Calculated properties

Co (space group P63/mmc, no. 194), (0001) cleavage through a layer of substitutional Ga on Co sites, 4.78 Ga per nm² or 1 per 4 primitive cells of the plane, neutral cell, cut between atomic planes 1.98 Å apart
functional: DFT-PBEsol
largest local moment μ_max for a cleavage gap opened by 2.2 Å without relaxation: 1.77 μB
largest local moment μ_max in the unrelaxed, widely separated halves: 1.76 μB

Rh (space group Fm-3m, no. 225), freestanding 1.32 nm thick membrane with (111) surface orientation, made, 6 atomic layers
functional: DFT (r2SCAN)
remark: magnetic here, unlike the bulk, perhaps spuriously; functionals differ widely on its moments
largest atomic moment, m_max: 0.36 μB
min. on-site moment μ_min (negative if antiparallel to μ_max): -0.12 μB
net magnetic moment per 6-atom cell (sum of atomic moments): 0.76 μB